DFT results

Sc4AuHgC2 (P-6m2) / WC (remark: doubtful: it includes the strain energy of another functional's geometry) / energy of formation: -0.61 eV/atom
LiMnZrS4 (Imma) / DFT-PBEsol / energy of formation: -1.17 eV/atom
Fe4CoNi2 (Fmm2) / DFT-HSE06 (remark: doubtful: it includes the strain energy of another functional's geometry) / energy of formation: -0.09 eV/atom
2H-niobium diselenide (P6_3/mmc) / LAK (remark: doubtful: it includes the strain energy of another functional's geometry) / energy of formation: -0.89 eV/atom
cobalt monogermanide (P6_3/mmc), started as P63/mmc / DFT-PBEsol / energy of formation: -0.23 eV/atom
Li3MoO3Cl3 (R3) / DFT-PBEsol / energy of formation: -1.83 eV/atom
rock salt mercury oxide, started as I4/mmm / MACE-MPA-0 (machine-learned potential) / energy of formation: -0.27 eV/atom; vs lab value: HgO (yellow, Pnma): formation enthalpy = -90.46 kJ/mol (298 K)
HfNbS3Te (P3m1) / DFT-HSE06 (remark: doubtful: it includes the strain energy of another functional's geometry) / energy of formation: -1.14 eV/atom
Ag7Pb (Fm-3m) / WC (remark: doubtful: it includes the strain energy of another functional's geometry) / energy of formation: 0.06 eV/atom
In3GaP4O16 (C2) / MS2 (remark: doubtful: it includes the strain energy of another functional's geometry) / energy of formation: -1.89 eV/atom
Ca2MgNi4Al3 (P-4m2) / DFT (LDA) (remark: doubtful: it includes the strain energy of another functional's geometry) / energy of formation: -0.34 eV/atom
TiTaRe4 (F-43m) / SOGGA / energy of formation: -0.10 eV/atom
Sc2Pd9Ga (P4/mmm) / DFT-PBEsol / energy of formation: -0.74 eV/atom
Cu2Cd2SSe3 (Cmmm) / r2SCAN-L (remark: doubtful: it includes the strain energy of another functional's geometry) / energy of formation: -0.25 eV/atom
orthorhombic perovskite CaVO3 / DFT-HSE06 / energy of formation: -2.77 eV/atom
AuAg2Sn3 (P6_3/mmc) / DFT (LDA) (remark: doubtful: it includes the strain energy of another functional's geometry) / energy of formation: -0.02 eV/atom
PtNi4Al5 (P4/m) / RPA@r2SCAN (remark: doubtful: it includes the strain energy of another functional's geometry) / energy of formation: -0.66 eV/atom
Ag2InGaS4 (I-42m) / DFT-r2SCAN / energy of formation: -0.59 eV/atom
W3Au (Pm-3n) / DFT-HSE06 / energy of formation: 0.43 eV/atom
K7In5Sb4O16 (P2) / DFT-r2SCAN / energy of formation: -1.45 eV/atom
TiNb2WSe8 (Pmm2) / r2SCAN+D3(BJ) / energy of formation: -0.92 eV/atom
Ti8Co3Ag (P4/mmm) / PET-OMat-S (machine-learned potential) / energy of formation: -0.24 eV/atom
ordered Sn0.75Ge0.25Te (P2/c) / DFT-r2SCAN / energy of formation: -0.19 eV/atom
Sr2ScRuO6 (P4/mmm) / SevenNet-0 (machine-learned potential) / energy of formation: -2.41 eV/atom